First-principles data

| formula | space group | functional | result |
|---|---|---|---|
| Pd$_{5}$Sn$_{3}$ | #65 | r²SCAN | L* 79; a* coordinate in CIELAB color space -1; CIE 1976 b* coordinate 11; C*$_{ab}$ 11 |
| TiCo$_{3}$H | #221 | r²SCAN | number of 3d electrons per titanium atom in filled states 2.9; occupied Ti 3d band center relative to the Fermi level -2.47 eV; number of 3d electrons per cobalt atom in filled states 7.9; occupied Co 3d band center relative to the Fermi level -2.06 eV; number of 1s electrons per hydrogen atom in filled states 1.2; occupied H 1s band center relative to the Fermi level -8.58 eV |
| MgCuAgAu | #129 | r²SCAN | Fermi-level density of states g(E$_{F}$) in the presence of SOC 0.28 per eV per atom |
| FeCu4 | R-3m | r²SCAN | ΔE$_{f}$ 0.07 eV atom⁻¹ |
| SrZrPt$_{2}$Ga$_{2}$ | #164 | r²SCAN | interband imaginary permittivity ε″ at 3 eV 15; interband imaginary permittivity ε″ at 5 eV 8.1 |
| Zn$_{2}$WMoO$_{6}$ | #14 | r2SCAN+U | ΔE$_{f}$ -1.87 eV atom⁻¹ |
| CaRuGa$_{4}$ | #51 | r²SCAN | principal component of the electric field gradient at the calcium site 2.10 ×10²¹ V/m²; Ca quadrupolar asymmetry parameter η$_{Q}$ 0.95; Ca quadrupolar coupling constant C$_{Q}$ (absolute value) 2.07 MHz; maximum calcium nuclear quadrupole resonance (NQR) frequency 0.401 MHz; principal component of the electric field gradient at the ruthenium site 1.75 ×10²¹ V/m²; Ru quadrupolar asymmetry parameter η$_{Q}$ 0.88 |
| HoRhSn | #189 | r²SCAN | L* 74; a* coordinate in CIELAB color space -3; CIE 1976 b* coordinate 0.00; C*$_{ab}$ 3 |
| brown phase BaNd$_{2}$CuO$_{5}$ | - | r2SCAN+U | Cu quadrupolar coupling constant C$_{Q}$ (absolute value) 6.64 MHz; maximum copper nuclear quadrupole resonance (NQR) frequency 3.68 MHz |
| Sc4CoAl3 | P4/mmm | r²SCAN | ΔE$_{f}$ -0.46 eV atom⁻¹ |
| RbVTe2 | C2/c | HSE | calculated band gap E$_{g}$ 0.66 eV |
| SmMgPt | #189 | r²SCAN | real part of the relative permittivity at 633 nm -2.2; imaginary dielectric function ε$_{2}$(633 nm) 20 |